compound  case  method  remark  result
amorphous In-Zn oxide (In:Zn = 1:1)  In atom (neighbours O at 2.07, 2.09, 2.09, 2.17 and 2.42 Å; nearest metal Zn at 2.88 Å; 4.97 Å from the defect) at an O vacancy (charge +1; the missing O was bonded to 1 In and 3 Zn; nearest metals In at 1.8 Å, Zn at 1.9 Å, Zn at 2.2 Å, Zn at 2.6 Å and Zn at 3.3 Å)  LAK on r2SCAN geometries  a learned potential made the glass; it may ionize in a larger cell; this form is never the stable one in HSE06  site-projected s spin magnetisation (PAW sphere) 0.002 electrons; l = 1 projected spin population in the atom's PAW augmentation sphere 0.001 electrons; d-orbital spin population in the atom's PAW sphere 0.001 electrons
amorphous mixed oxide of indium, gallium and zinc in the atomic proportions 3:1:2  O atom (neighbours Ga at 1.80 Å (which has 3 O), Zn at 1.98 Å (4 O), In at 2.12 Å (5 O); 2.98 Å from the defect) at an O vacancy (charge +1; the missing O was bonded to 1 In, 1 Ga and 2 Zn; nearest metals Ga at 2.0 Å, Zn at 2.1 Å, Zn at 2.3 Å, In at 2.6 Å and Ga at 3.3 Å)  LAK on r2SCAN geometries  a learned potential made the glass; this form is never the stable one in HSE06  site-projected s spin magnetisation (PAW sphere) 0.006 electrons; l = 1 projected spin population in the atom's PAW augmentation sphere 0.086 electrons